First-principles data

Compound	Case	Theory	Remark	Result
one H substituting for O in amorphous In-Ga-Mg oxide (In:Ga:Mg = 1:1:1)	site-averaged	HSE06 + transition-state theory with r²SCAN prefactors	a learned potential made the glass; not checked against measurements	log10 of the jump rate in Hz at 100 °C, lowest-barrier H hop between metal neighbours, charge state +1 -9.5; log10 of the jump rate in Hz at 250 °C, lowest-barrier H hop between metal neighbours, charge state +1 -2.9; log10 of the jump rate in Hz at 400 °C, lowest-barrier H hop between metal neighbours, charge state +1 0.8
O interstitial in amorphous In-Ga-Zn-O (In:Ga:Zn = 1:3:6)	site-averaged	HSE06 (relaxed in HSE06) + transition-state theory with r²SCAN prefactors	a learned potential made the glass; not checked against measurements; it may sooner change its charge at some sites; a lower hop is often missed	log10 Γ for the lowest-barrier hop of the extra oxide ion, Γ in s⁻¹, q = -2, 100 °C 2.2; log10 Γ for the lowest-barrier hop of the extra oxide ion, Γ in s⁻¹, q = -2, 250 °C 5.3; log10 Γ for the lowest-barrier hop of the extra oxide ion, Γ in s⁻¹, q = -2, 400 °C 6.9